First-principles data

Crystal	Case	Method	Remark	Energy of mixing from Bi2Te2Se and Sb2Te2Se as such sheets [meV/atom]
Bi3SbTe4Se2	freestanding sheet	LDA	doubtful: it includes the strain energy of another functional's geometry	4.029
BiSbTe2Se	freestanding sheet	SevenNet-l3i5 (machine-learned potential)	-	0.190